Computed values

According to phonons alone in PBEsol, with the spins held in order, at 300 K, Co6Fe5Si (Immm, No. 71) has a phonon-limited electron mean free path at 300 K of 28.2 nm and a phonon contribution to the electrical resistivity at 300 K of 5.56 micro-ohm cm.